Computed values

Compound & Space group & System & Theory & Remark & Effective mass of electrons [m_0] \\
\hline
tetragonal tin difluoride & - & +4.5% [001] uniaxial strain & DFT-PBEsol & - & 0.65 \\
ScAl$_3$O$_6$ & Cm & +1% (100) biaxial strain & DFT-PBE & doubtful & 1.58 \\
ordered Sn$_{0.25}$Si$_{0.75}$O$_2$ & P2/m & -1.5% [001] uniaxial strain & DFT-r2SCAN & - & 0.44 \\
ordered PbHf$_{0.5}$Ti$_{0.5}$O$_3$ & P4mm & - & DFT (LDA) & doubtful & 0.98 \\
tungstyl chloride & Pmc2$_1$ & - & rev-vdW-DF2 & doubtful & 0.65 \\
Zr$_3$Si$_3$N$_8$ & R3 & - & LAK & - & 1.01 \\
Sc3InAl2N6 & C2 & - & rev-vdW-DF2 & - & 0.47 \\
ordered Sn$_{0.5}$Si$_{0.5}$O$_2$ & P2 & +1.2% (100) biaxial strain & vdW-DF-cx & - & 0.48 \\
ScInGe2Al2O8 & Pm & at 3 GPa & DFT-r2SCAN & - & 0.94 \\
Mg$_5$ZnO$_6$ & C2/m & - & DFT-PBE & - & 0.33 \\
CdZn$_5$S$_6$ & P3m1 & pressure: 0.5 GPa & PBE+D3(BJ) & - & 0.19 \\
β-lithium metagallate & - & - & mBJ & - & 0.51 \\